Simulation summary

Ga4Se3S (space group P63mc), at 6 GPa | DFT-LDA | hole effective mass (harmonic mean over directions) 0.219 m_e
C$_{14}$H$_8$O$_2$ (space group P2$_1$/c, no. 14), at p = 1.5 GPa | HSE06+D3 (remark: doubtful) | hole effective mass (harmonic mean over directions) 2.285 m_e
MgIn$_2$SiN$_4$ (space group I-42m, no. 121), +1.6% biaxial strain parallel to (001) | DFT (PBEsol) | hole effective mass (harmonic mean over directions) 0.876 m_e | total energy per atom referenced to zero strain 3.002 meV per atom | average of the two in-plane principal stresses (tension taken as positive) 2.356 GPa
Zn3Al2O6 (space group R3m) | vdW-DF-cx | hole effective mass (harmonic mean over directions) 1.184 m_e
BiAs$_2$InSe$_2$Te$_4$ (space group Pm, no. 6) | r2SCAN+rVV10 (remark: doubtful: the gap is so narrow that the bands may be inverted) | hole effective mass (harmonic mean over directions) 0.325 m_e
Li$_2$ZnGeSe$_4$ (space group I-42m, no. 121) | HSE06 hybrid DFT (remark: doubtful) | hole effective mass (harmonic mean over directions) 0.517 m_e
TlPbIBr$_2$ (space group Cmc2$_1$, no. 36) | revTPSS (remark: doubtful) | hole effective mass (harmonic mean over directions) 0.807 m_e
RbNiO$_6$I (space group P312, no. 149), at p = 6 GPa | PBEsol+U | hole effective mass (harmonic mean over directions) 3.684 m_e
ordered MoS$_{0.5}$Se$_{0.5}$Te (space group R3m, no. 160) | GAM | hole effective mass (harmonic mean over directions) 1.091 m_e
SnPb$_5$Se$_5$Te (space group P3m1, no. 156) | r2SCAN meta-GGA (remark: doubtful) | hole effective mass (harmonic mean over directions) 0.123 m_e
BaNaBiS3 (space group P21/m), at the lattice parameters of BaAgBiS3 | DFT (PBEsol) | hole effective mass (harmonic mean over directions) 0.949 m_e
C$_{34}$H$_{20}$F$_4$O$_2$ (space group P-1, no. 2), at p = 6 GPa | rev-vdW-DF2 (remark: doubtful) | hole effective mass (harmonic mean over directions) 1.444 m_e